Simulation summary

At the DFT-PBE level, monoclinic TaNb$_{2}$AsO$_{10}$ [Pm] (remark: doubtful: it relaxed to a cell whose proportions differ from the given one's by over 8%) shows a heat of formation of -2.24 eV per atom.
At the HSE06@PBE level, cubic Y$_{4}$MgZnS$_{8}$ [F$\bar{4}$3m] (at 0.5 GPa) shows a calculated bandgap energy of 2.20 eV.
According to DFT-PBEsol, hexagonal SiSb [P$\bar{6}$m2] has a calculated bandgap energy of 0.00 eV.
According to DFT (LDA), hexagonal CuIn$_{2}$SnO$_{6}$ [P$\bar{6}$m2] (at 10 GPa) has an electronic DOS in a window of about ±0.2 eV centered on the Fermi energy of 0.252 states/eV per atom, a spin polarization around the Fermi energy of 57.79 % and a maximum local spin moment of 0.549 μ_B.